When an N dangling bond (backed by two Si) near the interface of SiO2 on Si3N4 (model 2) (1.2 Å into the amorphous Si3N4 from interface 2) is calculated with HSE06 (remark: one site in one model; the glass itself may hold the carrier; this method missed its lab check), the (+1/0) charge transition level above the a-Si3N4 VBM is 0.11 eV.